formula & space group & system & method & result \\
\hline
AsNbO$_{4}$ & No. 2 & Ni-for-As substitution, 1 in 6 & r²SCAN & total spin magnetic moment of the cell 3 Bohr magnetons; largest local magnetic moment (spin contribution) 1.659 Bohr magnetons \\
IrAsTe & Pca21 & - & rev-vdW-DF2 & m$_{e}$* 0.79 m_e \\